{"formula": "Bi2SeS2", "sg": "R-3m, rhombohedral", "xc": "r²SCAN+D4", "epitaxial strain on h-BN(0001) (best simple symmetry-preserving lattice match) [%]": 6.36}